Computed values

Cu(111) clean surface, reaction SiH3(NiPr2) → SiH3* + NiPr2* (dissociative adsorption), periodic surface cell, 0.88 nm²
functional: r2SCAN+rVV10
remark: this method missed its lab check on barriers
activation barrier relative to the adsorbed state: 1.25 eV
E_TS relative to separated reactants: 0.04 eV
activation energy of the reverse reaction: 0.74 eV
overall energy barrier (largest rise from any state to a later one): 1.25 eV

monoclinic HfO2 (P21/c), Lu on Hf's site next to Nb on Hf's site, charge +1, spin 1/2, about C1 symmetry, nucleus: O with 3 Hf at 2.06 to 2.16 Å, 2.65 Å from the atom with the most spin
functional: hybrid DFT (HSE06)
¹⁷O principal hyperfine coupling constant (smallest in magnitude): 0.17 MHz
intermediate-magnitude principal value of the ¹⁷O hyperfine tensor: 0.31 MHz
¹⁷O HFC principal value A_ii (greatest in magnitude): -36.6 MHz
core contribution to the ¹⁷O Fermi contact term: 10.4 MHz

third transition state in the aqueous cleavage of the Sn-N bond of SnF3-NHSn(OH)3 (a cluster model of the oxidised surface of a nitride of Sn) by H2O2 (keeping its O-O bond), 3 further explicit waters, etchant at 1 mol/L, a path on which the metal first binds the new group; at this point: Sn-N breaks
functional: B3LYP-D4/C-PCM
r(Sn–N_leaving): 3.167 angstrom
magnitude of the imaginary vibrational frequency: 81 cm⁻¹

In3AlAs4 (P-43m), Be on In's site, an ordered alloy
functional: hybrid DFT (HSE06)
d_min(Be–As), q = -1: 2.31 angstrom
off-centre displacement of the Be atom at charge -1: 0.01 angstrom

bare cubic TaN(100), distorted, C atom (bonded to 2 H and 2 C; 2.9 Å above the adsorbate-free surface's top heavy atom) of intact adsorbed Ru(EtCp)2, coverage 0.65 per nm²
functional: RPBE ΔSCF on r2SCAN+rVV10 geometries
remark: its lab check passed, but had no case like this; the thin slab distorts; the surface is metastable, as it has a lower form; a lower magnetic state wasn't used; partly dissociated, with a bond stretched by over 18%; the slab is probably too thin, so it may be 0.4 eV off; a bond of the surface opens
C 1s binding energy (referenced to the Fermi level, calibrated to one measured line): 285.47 eV

OH-terminated a-InGaZnO₄, reconstructed, then dosed with HF at 6.9 nm⁻², recoil ejection of GaF2 from the surface, GaF₂ launched as a whole with 11.92 eV along the outward normal, its Ga having 2 bonds to surface O and lying 1.08 Å below the outermost atom, 1.16 nm² surface cell, T = 0 K, single trajectory
functional: r2SCAN molecular dynamics
remark: a learned potential made the glass
potential energy change at 11.8 fs: 1.41 eV
potential energy change at 23.8 fs: 3.30 eV
potential energy change at 38.8 fs: 5.43 eV
potential energy change at 56.8 fs: 6.98 eV
potential energy change at 82.3 fs: 8.34 eV
potential energy change at 113.8 fs: 8.96 eV

Langmuir–Hinshelwood step CH₃OH* + Cl* → CH₃O* + HCl* on the (211) surface of Rh precovered with 5.6 Cl per nm², cell cross-section 1.07 nm^2
functional: harmonic transition-state theory on rev-vdW-DF2
remark: this method missed its lab check on clean surfaces' barriers
200 °C forward rate constant per site at unit coverages, log10(k/s⁻¹): 2.5
300 °C forward rate constant per site at unit coverages, log10(k/s⁻¹): 4.3
400 °C forward rate constant per site at unit coverages, log10(k/s⁻¹): 5.5
log10 k_b (s⁻¹ per site, unit coverages) at 300 °C: 11.3

clean TiN(100) slab, C atom (bonded to H, 2 C and Mg; one of 6 alike) of intact adsorbed MgCp2, at a coverage of 0.86/nm²
functional: r2SCAN on r2SCAN+rVV10 geometries
remark: partly dissociated, with a bond stretched by over 18%; the hole is probably overscreened in this small cell; a charge-transfer final state, so the main line may lie higher
Q_Bader of C (final state, incl. core-hole charge): -1.31 e
adsorbate Bader electron gain in the core-hole state (overstates charge transfer): 0.66

the gas-phase protolysis W(OH)3Cl3 + H2O → W(OH)4Cl2 + HCl
functional: r2SCAN-D4//ωB97X-D3(BJ)
remark: the same calculation in ωB97M-V missed its lab check on transition metals' reaction enthalpies
heat of reaction ΔH at 298 K: -4.1 kJ mol⁻¹

amorphous Ga-Zn-O with Ga:Zn = 1:1, metal with a share of the trapped electrons at an O vacancy holding one H (charge -1; with two electrons trapped on metals)
functional: r2SCAN ΔSCF
remark: not checked against measurements; a learned potential made the glass; some sites include a lasting rearrangement of the glass
site-to-site variation (1σ) in the Ga 2p core-level shift across the 29 sites where the atom in question is Ga: 0.27 eV

antipolar Pbca phase of ZrO₂ with Sr and Mo substituted on 6.25% and 6.25% of the cation sites, respectively, cell and ions relaxed to zero stress, single Zr₂₈Sr₂Mo₂O₆₄ SQS cell
functional: r2SCAN+rVV10
effective coordination number of Sr: 6.9
mean Sr bond length: 2.398 angstrom
effective coordination number of Zr: 6.7
mean Zr bond length: 2.147 angstrom
effective coordination number of Mo: 6.4
mean Mo bond length: 1.974 angstrom

molybdenum (Mo) (Im3̄m, #229), random distribution of Ir on the Mo sublattice, defect-to-lattice-site ratio 3.0:100
functional: DFT (PBEsol)
r.m.s. atomic displacement √⟨u²⟩ relative to the lattice sites: 0.03 angstrom
largest principal strain against the perfect crystal at equal volume, in any cell, uncertain by up to 2 points: 0.1 %

clean Si(001)-2×1, band of the antisymmetric stretch of H bonded to Ge and Si (one mode per cell) at the reacting site after the step Ge2H6(g) → Ge2H5* + H* (at the two atoms of one dimer (bare Ge and bare Ge)), 2.4 nm² cell
functional: rev-vdW-DF2
remark: the product may have lower forms
harmonic wavenumber: 1598 cm⁻¹

β-Si₃N₄(0001) surface terminated with 6.0 F and 6.0 NH per nm², ligand transfer F* + Hhfac → hfac* + HF, which hands hfac to a top Si atom (originally bonded to 3 N and 1 F), 1.50 nm^2 surface supercell
functional: ωB97M-V//r2SCAN+rVV10
remark: r2SCAN+rVV10 missed its lab check on barriers
activation barrier relative to the adsorbed state: 2.23 eV
transition state energy with respect to the separated reactants: 1.59 eV
reverse reaction barrier with the products still adsorbed: 1.31 eV
largest cumulative energy rise from any state to a later one on the reaction and desorption pathway: 2.23 eV

amorphous Ga-Zn-O with Ga:Zn = 1:2, Zn atom (bonded to 5 O; 3.81 Å from the defect) at an O vacancy holding two H (charge 0; as two H on metals; the missing O was bonded to 1 Ga and 3 Zn; nearest metals Ga at 1.7 Å, Zn at 2.2 Å, Zn at 2.4 Å, Zn at 2.5 Å and Zn at 3.3 Å)
functional: DFT (r2SCAN)
remark: not checked against measurements; a learned potential made the glass; includes a lasting rearrangement of the glass; with the core hole its sign may differ
initial-state zinc 1s core-electron binding energy minus its mean value in the film without defects: -0.30 eV
Zn 1s binding energy shift in the initial-state approximation, relative to the same atom without the defect: 0.18 eV

SnCl₄ + HBr → SnBrCl₃ + HCl (gas-phase protonolysis)
functional: transition-state theory with Eckart tunneling on PBE0-D3(BJ)//ωB97X-D3(BJ)
remark: the same calculation in ωB97M-V missed its lab check on rates
log10 of the bimolecular rate constant in cm³/(molecule·s) at 100 °C (high-pressure limit): -20.6
log10 of the bimolecular rate constant in cm³/(molecule·s) at 200 °C (high-pressure limit): -19.0
log10 of the bimolecular rate constant in cm³/(molecule·s) at 300 °C (high-pressure limit): -17.8
log10 of the bimolecular rate constant in cm³/(molecule·s) at 400 °C (high-pressure limit): -17.0

acetic acid adsorbed on fluorinated wurtzite ZnO(0001), with 5.6 bridging F per nm², undissociated, 0.92 molecules/nm²
functional: r2SCAN+rVV10
remark: not checked against measurements; the slab has an unscreened polarization field; at best metastable, as a reacted form is lower in r2SCAN+rVV10
adsorption energy, defined as E(adsorbate/surface) − E(surface) − E(free adsorbate): -1.60 eV

α-cristobalite SiO₂(101) surface with 4.9 single silanol groups per nm², band of the torsion of OH bonded to Si (mixed with the torsion of OH bonded to Ge; one mode per cell) at the reacting site before the step Ge-O-H* + Hf(NMe2)4 → Ge-O-Hf(NMe2)3* + HNMe2 (earlier: GeCl4 binds at O-H and loses Cl as HCl, then H2O replaces the grafted group's Cl with OH, releasing HCl (three times)), supercell cross-section 1.6 nm²
functional: r2SCAN+rVV10
remark: not checked against measurements; less sure, as it couples to atoms that were held
infrared band strength per cell for out-of-plane polarisation: 0.8 km/mol

amorphous SiO₂ film on a monolayer of MoS₂, Si atom (bonded to 3 O at 1.61 to 1.63 Å and 1 Si at 2.42 Å; 1.4 Å from the defect's centre; 3.5 Å into the amorphous SiO2 from the interface) at an O vacancy (charge 0; 2.7 Å into the amorphous SiO2 from the interface) in a stack
functional: PBEsol ΔSCF on HSE06+D3(BJ) geometries
remark: atoms' shifts narrowly missed their lab check; one small model of the interface; the frozen core made Si's shifts 12% too large in test molecules
Si 2p BE shift vs. the same atom without the defect: -0.51 eV
initial-state contribution to the Si 2p core-level shift relative to the same atom without the defect: -0.07 eV
core-hole screening contribution to the Si 2p shift with respect to the same atom in the absence of the defect: -0.44 eV

a-In–Ga–Zn–O with cation ratio In:Ga:Zn = 2:1:3, Zn atom (bonded to 4 O; 3.22 Å from the defect) at an O vacancy holding one H (charge -1; as H on metal; the missing O was bonded to 1 In, 1 Ga and 1 Zn; nearest metals Zn at 1.7 Å, Ga at 1.7 Å, In at 2.3 Å, In at 2.8 Å and Zn at 3.2 Å)
functional: HSE06 on r2SCAN geometries
remark: such values missed their lab check; a learned potential made the glass; it may ionize in a larger cell; metals trap two of the electrons, and in HSE06 such forms are almost never as stable as charge +1
⁶⁷Zn NQCC (C_Q): -10.3 MHz

gaseous YH(OiPr)2, name: hydridodiisopropoxoyttrium
functional: PBE0-D3(BJ)//ωB97X-D3(BJ)
remark: not checked against measurements
IE_v: 8.40 eV
ionization energy (adiabatic, cation rearranged): 6.96 eV
EA_v: 0.40 eV
adiabatic EA: 0.65 eV
vertical detachment energy of the anion: 0.79 eV

isolated H adatom on clean m-ZrO₂(1̄11)
functional: r2SCAN+rVV10
remark: may depend on the cell and k-mesh
nearest-neighbor O distance at the lowest-energy site: 0.96 angstrom
vertical adatom height in the most favourable adsorption site, referenced to the clean surface's outermost atom: 0.71 angstrom
Bader charge at the lowest-energy site: 0.58 e
absolute Hirshfeld spin moment of the adatom at its most stable site: 0.00 μB

gaseous GeF4(py), name: tetrafluoro(pyridine)germanium
functional: binary-encounter-Bethe (BEB) theory on Hartree-Fock orbitals with an ωB97M-V threshold
remark: this method missed its lab check
σ_max (total electron-impact ionization): 16.3 Å²

hafnium nitride (HfN) (Fm3̄m, #225), iron atom occupying a nitrogen lattice site (Fe_N), chemical potentials bounded by the elemental phases or spontaneous vacancy formation, competing compounds not considered
functional: PBEsol on r2SCAN geometries
remark: not checked against measurements
heat of solution of bulk iron at the Hf-rich limit: 2.83 eV
heat of solution of bulk iron at the N-rich limit: 4.73 eV